Simulation summary

Compound  System  Theory  Remark  Result
diamond cubic Si  point defect Y$_\text{i}$, overall spin moment 2 μB when the defect charge is +1, 3 μB when it is 0  HSE06  the spin is unsure; such energies were too low in their lab check  vertical transition energy for radiative electron capture, initial charge state +1 0.16 eV; vertical excitation energy from the defect level to the CBM, initial charge state 0 0.27 eV; classical (Franck-Condon) emission energy for radiative hole capture at charge 0 0.87 eV; Franck-Condon photoionization energy for hole release from charge +1 0.98 eV
monoclinic HfO$_{2}$  point defect N$_\text{O}$, O site type: 3 × Hf at mean 2.08 Å, spin polarization 1 μB at q = +4 and 0 μB at q = +3, metastable minimum used for q = +4  r²SCAN  it has rearranged away from the named sites; one charge is never the lowest (negative U); such energies were too low in their lab check  vertical transition energy for radiative electron capture, initial charge state +4 2.87 eV
α-GaN  point defect W$_\text{i}$, overall spin moment 1 μB when the defect charge is +5, 0 μB when it is +4  r²SCAN  an unsure charge correction; one charge would lose its carrier to a band; such energies were too low in their lab check  vertical transition energy for radiative electron capture, initial charge state +5 1.86 eV; Franck-Condon photoionization energy for hole release from charge +5 0.51 eV
hexagonal La$_{2}$O$_{3}$  point defect V$_\text{O}$, O site type: 6 × La at mean 2.73 Å, spin polarization 0 μB at q = +2 and 1 μB at q = +1, metastable minimum used for q = +2  HSE06  such energies were too low in their lab check  vertical transition energy for radiative electron capture, initial charge state +2 1.15 eV; vertical excitation energy from the defect level to the CBM, initial charge state +1 3.02 eV